Calculated properties

GGA-PBEsol gives the (010) surface of TiAu9 (C2/m) (6.0 Å film) a work function of 5.05 eV. optB88-vdW gives a (101)-oriented tetragonal Hf₂Ge surface (I4/mcm) (10.2-Å-thick slab) a work function of 3.84 eV. SCAN+rVV10 gives a (110)-oriented tetragonal MgRh₂Al surface (P4/mmm) (4.2-Å-thick slab) a work function of 4.51 eV. HSE gives a (010)-oriented monoclinic PdNiAu₂Sn₆ surface (P2₁/c) (9.6-Å-thick slab) a work function of 4.21 eV.